{"formula": "CoIn4", "sg": "Pm-3m", "xc": "DFT (r2SCAN)", "density of states within about 0.4 eV of the Fermi level [states/eV per atom]": 0.442}
{"formula": "Ti2ZnN MAX phase", "xc": "hybrid DFT (HSE06)", "density of states within about 0.4 eV of the Fermi level [states/eV per atom]": 0.348}
{"formula": "MnCo2CuN", "sg": "P2/m", "xc": "BEEF-vdW", "density of states within about 0.4 eV of the Fermi level [states/eV per atom]": 0.910, "spin polarisation near the Fermi level [%]": -28.14, "largest spin moment on one atom [μB]": 3.128}
{"formula": "Ba2AuAg3Sn4", "sg": "C222", "xc": "rev-vdW-DF2", "density of states within about 0.4 eV of the Fermi level [states/eV per atom]": 0.461}
{"formula": "Ba6Zn2HgIn3", "sg": "Immm", "xc": "hybrid DFT (HSE06)", "density of states within about 0.4 eV of the Fermi level [states/eV per atom]": 0.677, "energy of mixing from Ba2ZnIn and Ba2HgIn in the Fm-3m structure [meV/atom]": -0.004}
{"formula": "Na2PdNiO4", "sg": "P2/m", "case": "Pd-site Cu (Cu_Pd), 25% Cu-doped", "xc": "TASK", "density of states within about 0.4 eV of the Fermi level [states/eV per atom]": 0.289, "spin polarisation near the Fermi level [%]": -5.46, "net spin moment of the cell [μB]": 9.002, "largest spin moment on one atom [μB]": 1.510}
{"formula": "tungsten diphosphide (WP2)", "sg": "Cmc2_1", "xc": "SOGGA", "density of states within about 0.4 eV of the Fermi level [states/eV per atom]": 0.186}
{"formula": "Ni4Co8PdPt3", "sg": "P3m1", "xc": "DFT (PBEsol)", "density of states within about 0.4 eV of the Fermi level [states/eV per atom]": 1.064, "spin polarisation near the Fermi level [%]": -57.40, "shear modulus (Hill average) [GPa]": 106.5, "Young's modulus (Hill average) [GPa]": 278.1, "elastic constant C11 [GPa]": 412.6, "elastic constant C12 [GPa]": 169.2}
{"formula": "Ba3Zr2TaO9", "sg": "P-3m1", "xc": "r2SCAN+rVV10", "density of states within about 0.4 eV of the Fermi level [states/eV per atom]": 0.186}
{"formula": "Pt3Al", "sg": "Pm-3m", "case": "Al-site Rh (Rh_Al), 1/8 substitution", "xc": "r2SCAN+D3(BJ)", "density of states within about 0.4 eV of the Fermi level [states/eV per atom]": 0.756}
{"formula": "Y4In5Se3", "sg": "C2/m", "xc": "BLYP", "density of states within about 0.4 eV of the Fermi level [states/eV per atom]": 0.440}
{"formula": "SrNiSi3", "sg": "I4mm", "case": "Si-site Al (Al_Si) (5-fold site), 1/27 substitution", "xc": "DFT (r2SCAN)", "density of states within about 0.4 eV of the Fermi level [states/eV per atom]": 0.312}
{"formula": "delta-Al3Ni2", "xc": "DFT (LDA)", "density of states within about 0.4 eV of the Fermi level [states/eV per atom]": 0.293}
{"formula": "PdCuZn2", "sg": "Fm-3m", "xc": "DFT (r2SCAN)", "density of states within about 0.4 eV of the Fermi level [states/eV per atom]": 0.299}
{"formula": "Co8C3N", "sg": "C2/m", "xc": "DFT (PBEsol)", "density of states within about 0.4 eV of the Fermi level [states/eV per atom]": 0.978, "energy of mixing from Co2N and Co2C in the Pnnm structure [meV/atom]": -6.345}
{"formula": "La2Au3Ga5", "sg": "P-4m2", "case": "neutral La-on-Ga antisite defect (La_Ga) (site 1 of 4), 30-atom supercell", "xc": "WC", "density of states within about 0.4 eV of the Fermi level [states/eV per atom]": 0.456}
{"formula": "V2AlC MAX phase", "sg": "P63/mmc", "case": "Cu substituting for V, 1 in 16", "xc": "DFT (r2SCAN)", "density of states within about 0.4 eV of the Fermi level [states/eV per atom]": 0.530}
{"formula": "Zr3Ir2RhAl3", "sg": "P31m", "case": "neutral Al-on-Ir antisite defect (Al_Ir), 27-atom supercell", "xc": "DFT (r2SCAN)", "density of states within about 0.4 eV of the Fermi level [states/eV per atom]": 0.495}
{"formula": "MnAu5In", "sg": "P4/mmm", "case": "neutral vacancy on the In sublattice (V_In), 28-atom supercell", "xc": "DFT (r2SCAN)", "density of states within about 0.4 eV of the Fermi level [states/eV per atom]": 0.365, "net spin moment of the cell [μB]": 18.73, "largest spin moment on one atom [μB]": 4.480}
{"formula": "LaHf2Ir2", "sg": "I4/mmm", "case": "neutral vacancy on the Ir sublattice (V_Ir), 25-atom supercell", "xc": "DFT (r2SCAN)", "density of states within about 0.4 eV of the Fermi level [states/eV per atom]": 0.836}
{"formula": "elemental gallium (Ga)", "sg": "Cmcm", "case": "(110) surface plane, film 13.1 angstroms in thickness", "xc": "DFT (LDA)", "density of states within about 0.4 eV of the Fermi level [states/eV per atom]": 0.368}
{"formula": "Zr5Zn2Sn", "sg": "Fmmm", "case": "neutral Zr vacancy (11-fold site), 32-atom cell", "xc": "DFT (PBEsol)", "density of states within about 0.4 eV of the Fermi level [states/eV per atom]": 1.253}
{"formula": "La2Cu2O5", "sg": "Pbam", "xc": "DFT (r2SCAN)", "density of states within about 0.4 eV of the Fermi level [states/eV per atom]": 0.237}
{"formula": "InGaSe2", "sg": "P4/mmm", "xc": "DFT (PBEsol)", "density of states within about 0.4 eV of the Fermi level [states/eV per atom]": 0.367}
{"formula": "Sr2CaPd4In3", "sg": "C222", "xc": "hybrid DFT (HSE06)", "density of states within about 0.4 eV of the Fermi level [states/eV per atom]": 0.446}
{"formula": "ScPtAg", "sg": "P4/nmm", "xc": "hybrid DFT (HSE06)", "density of states within about 0.4 eV of the Fermi level [states/eV per atom]": 0.427}
{"formula": "WIrRh2", "sg": "Amm2", "case": "neutral Rh-on-W antisite defect (Rh_W) (site 1 of 2), 32-atom supercell", "xc": "DFT (r2SCAN)", "density of states within about 0.4 eV of the Fermi level [states/eV per atom]": 0.793}
{"formula": "hexagonal pentatitanium trisilicide", "case": "Ti-site Cd (Cd_Ti) (15-fold site), 1/20 substitution", "xc": "v2-sregTM", "density of states within about 0.4 eV of the Fermi level [states/eV per atom]": 0.689}
{"formula": "Hf4AlGe7", "sg": "C2", "case": "neutral Hf-on-Al antisite defect (Hf_Al), 48-atom supercell", "xc": "MS-PBEl", "density of states within about 0.4 eV of the Fermi level [states/eV per atom]": 0.288}
{"formula": "FeCo2PtNi4", "sg": "Pmmm", "xc": "DFT (PBEsol)", "density of states within about 0.4 eV of the Fermi level [states/eV per atom]": 1.122, "spin polarisation near the Fermi level [%]": -54.75, "largest spin moment on one atom [μB]": 2.716}
{"formula": "MgLa2Cu4Si3", "sg": "C222", "case": "Si-site Zn (Zn_Si) (5-fold site), 1/9 substitution", "xc": "r2SCAN+SOC", "density of states within about 0.4 eV of the Fermi level [states/eV per atom]": 0.455}
{"formula": "Nb2WCu2Al4", "sg": "Cm", "xc": "DFT (r2SCAN)", "density of states within about 0.4 eV of the Fermi level [states/eV per atom]": 0.572}